First-principles data

Calculations on Pb1 Te4 Y2 (space group P2/m, #10) with r²SCAN+rVV10 yield an E_form of -1.3 eV per atom.
With r²SCAN, we obtain for B1 C32 Hf32 (space group P-43m, #215) (no spin) an E_form of -1.0 eV per atom.
Calculations on Ga16 Hf6 Pd7 (space group Fm-3m, #225) with r²SCAN yield an E_form of -0.6 eV per atom.
Calculations on BaAl2Sb2O7 (space group R32) with r²SCAN+rVV10 yield an E_form of -2.6 eV per atom.
With r²SCAN, we obtain for ZrNi4P2 (space group P42/mnm) an E_form of -0.8 eV per atom.
With r²SCAN, we obtain for B1 Ir6 Zr2 (space group Fm-3m, #225) an E_form of -0.9 eV per atom.
With r²SCAN, we obtain for HgPo (space group Fm-3m) an E_form of 0.0 eV per atom.
Calculations on InGaN2 (space group Pna21) with r²SCAN yield an E_form of -0.4 eV per atom.
Calculations on MoRu (space group Cmmm) with r²SCAN yield an E_form of 0.0 eV per atom.
Calculations on Al1 S1 (space group R3m, #160) with HSE06+D3 yield an E_form of -1.0 eV per atom.
With r²SCAN, we obtain for Sr3Ag2In9 (space group Immm) an E_form of -0.4 eV per atom.
Calculations on As1 In3 Se6 (space group P2_1/m, #11) (no spin) with r²SCAN+rVV10 yield an E_form of -0.5 eV per atom.
With r²SCAN, we obtain for Ag3 Li1 Mg1 (space group P4/mmm, #123) an E_form of -0.1 eV per atom.
Experimentally, VOCl (Pmmn) has a formation enthalpy of -607 kJ/mol, or -2.097 eV/atom (298.15 K). With r²SCAN+U+rVV10, we obtain for VOCl (space group Pmmn) an E_form of -2.1 eV per atom.
With HSE06, we obtain for Ca1 Mn3 O12 Sr3 Ti1 (space group Pma2, #28) an E_form of -2.5 eV per atom.
With r²SCAN+rVV10, we obtain for Co1 P1 Zr1 (space group Pnma, #62) an E_form of -1.2 eV per atom.
Calculations on Al2 Co1 (space group Fd-3m, #227) with r²SCAN yield an E_form of -0.4 eV per atom.
With r²SCAN, we obtain for BaCaGdBiO6 (space group P-1) an E_form of -2.6 eV per atom.
Calculations on C14 HfAl2 with r²SCAN yield an E_form of -0.5 eV per atom.
Calculations on Ca2 N1 Pb1 (space group P6_3/mmc, #194) (no spin) with r²SCAN yield an E_form of -0.8 eV per atom.
With r²SCAN, we obtain for Ir1 Nd2 (space group Pnma, #62) an E_form of -0.6 eV per atom.
Calculations on Cu4 Y1 Zn2 (space group I4/mmm, #139) with r²SCAN+rVV10 yield an E_form of -0.2 eV per atom.
With r²SCAN, we obtain for Ag1 Cu4 (space group I4/m, #87) an E_form of 0.1 eV per atom.
With PBEsol, we obtain for Ce1 In6 Zr1 (space group P4/mmm, #123) an E_form of -0.4 eV per atom.